First-principles data

formula; system; method; remark; thermodynamic transition level ε(0/-2) relative to the valence band maximum of amorphous ZrO2 [eV]
O_i near the a-ZrO2/a-Al2O3 interface; a-ZrO2, 4.4 Å from interface 2, bonding 2 O + 1 Zr (charge +2) / 3 Zr (charge -2); r²SCAN; "one site in one model; includes a wider rearrangement of the stack; the defect moves or rebonds away from this site; its depth differs with its charge; the same calculation in HSE06 missed its lab check"; 1.03